First-principles data

## fluorite-type NiSi2
r²SCAN results
compression modulus: 162 GPa